Computed values

| formula | method | remark | low-frequency dielectric constant |
|---|---|---|---|
| amorphous Ta80Y14Al6 oxide | r2SCAN meta-GGA | a learned potential made the glass | 18.2 |
| amorphous La32.1Lu9.6O50.2N8.2 | r2SCAN meta-GGA | a learned potential made the glass | 23.0 |
| amorphous Al44Hf24Si21Zr11 oxynitride with 30% N | r2SCAN meta-GGA | a learned potential made the glass | 13.8 |
| amorphous hafnium magnesium lanthanum oxide (Hf0.56Mg0.3La0.14O1.63) | r2SCAN meta-GGA | a learned potential made the glass | 17.8 |
| amorphous (Ti0.67Ge0.33)O2 | r2SCAN meta-GGA | a learned potential made the glass | 15.3 |
| amorphous (Ti0.6Zr0.33Te0.07)O2 | r2SCAN meta-GGA | a learned potential made the glass | 24.7 |
| amorphous Si30Sr8O50.3N11.8 | r2SCAN meta-GGA | a learned potential made the glass | 7.32 |
| amorphous aluminum zirconium titanium oxide (Al0.71Zr0.22Ti0.07O1.645) | r2SCAN meta-GGA | a learned potential made the glass | 12.6 |
| amorphous tin zinc tungsten oxide (Sn0.67Zn0.26W0.07O1.81) | r2SCAN meta-GGA | a learned potential made the glass | 13.6 |
| amorphous Y52Sr25Hf23 oxide | r2SCAN meta-GGA | a learned potential made the glass | 18.6 |
| amorphous Se-Ge-S (31 at.% Ge and 12 at.% S, balance Se) | r2SCAN meta-GGA | a learned potential made the glass | 7.44 |
| amorphous barium aluminum hafnium scandium oxide (Ba0.3Al0.28Hf0.23Sc0.19O1.465) | r2SCAN meta-GGA | a learned potential made the glass | 14.0 |
| amorphous Ge25Sb20Se55 | r2SCAN meta-GGA | a learned potential made the glass | 20.5 |
| amorphous silicon boron aluminum oxide (Si0.71B0.23Al0.06O1.855) | r2SCAN meta-GGA | a learned potential made the glass | 3.76 |
| amorphous indium tin zinc hafnium oxide (In0.38Sn0.24Zn0.21Hf0.17O1.6) | r2SCAN meta-GGA | a learned potential made the glass | 16.6 |
| amorphous Al50Ca41Si9 oxynitride with 17% N | r2SCAN meta-GGA | a learned potential made the glass | 11.0 |